Crystal, Space group, Functional, Result
CaMnTi2O6, "P42mc, tetragonal", r2SCAN+U, maximum local magnetic moment 4.21 Bohr magnetons; spontaneous magnetization 0.00 T; energy of the lowest non-ferromagnetic order relative to the ferromagnetic state -5 meV per magnetic atom
V3Tc2F15, "R32, rhombohedral", r2SCAN+U, maximum local magnetic moment 2.08 Bohr magnetons; spontaneous magnetization 0.08 T; abs((N_↑ − N_↓)/(N_↑ + N_↓)) at EF 100 %
PbFeBr4, "C2/m, monoclinic", r2SCAN+rVV10, maximum local magnetic moment 3.55 Bohr magnetons; spontaneous magnetization 0.00 T; energy of the lowest non-ferromagnetic order relative to the ferromagnetic state -2 meV per magnetic atom
Rb2LiWBr6, "P-6m2, hexagonal", r2SCAN meta-GGA, maximum local magnetic moment 1.30 Bohr magnetons; spontaneous magnetization 0.00 T; energy of the lowest non-ferromagnetic order relative to the ferromagnetic state -177 meV per magnetic atom